Crystal & System & Functional & Remark & Solute segregation energy, referenced to a substitutional site in bulk MoSi$_{2}$ (negative values favour segregation) [eV] \\
\hline
substitutional Si on Mo sites at the (114)[1$\bar{1}$0] symmetric tilt grain boundary of C11b-MoSi$_{2}$ & in place of an molybdenum atom 2.1 Å from the boundary plane, one antisite atom per 0.81 nm² & r²SCAN & not checked against measurements & -1.84 \\